Formula, Symmetry, Case, Functional, Calculated band gap [eV]
tetragonal HgK2GeSe4, #121, -, HSE06, 2.50
tetragonal Ag2Nb3, #139, "(1 1 0)-oriented surface, d_slab = 9.5 Å", WC, 0.00
tetragonal CuAg4, #129, "(1 0 1)-oriented surface, d_slab = 11.3 Å", r²SCAN+D3(BJ), 0.00
monoclinic TiPt2Ni2Si3, #3, -, LDA, 0.00
monoclinic AgKO2, #10, -, PBEsol, 0.64
monoclinic ordered Mg0.5Cd0.5I2, #10, -, HSE06+D3, 3.04
Al6Ta, -, "(101)-oriented slab, film thickness ~8 Å, {771}-oriented with respect to the parent cubic axes, Cu in place of the outermost Al", HSE06, 0.00
hexagonal CaBSi, #187, -, HSE06, 0.00
orthorhombic HfPdCo5Ge4, #38, -, AM05, 0.00
CuO, P42/mmc, -, r²SCAN-L, 0.00
rhombohedral CoW, #166, -, r2SCAN, 0.00
hexagonal RhYMg, #189, -, HSE06, 0.00